## rhombohedral CsSbTe$_{2}$ in R$\bar{3}$m
r2SCAN+rVV10 results
wavenumber of the strongest IR band: 76 1/cm
maximum IR mode intensity: 1162 km/mol per formula unit
total IR intensity per unit volume: 9.60 km/mol per Å³
ω$_{max}$(Γ) without LO-TO splitting: 155 1/cm

## triclinic OsGe$_{4}$P$_{4}$ in P1
r2SCAN meta-GGA results
wavenumber of the strongest IR band: 191 1/cm
maximum IR mode intensity: 208 km/mol per formula unit
total IR intensity per unit volume: 10.60 km/mol per Å³
fraction of the total IR intensity in the strongest line: 12 %
ω$_{max}$(Γ) without LO-TO splitting: 427 1/cm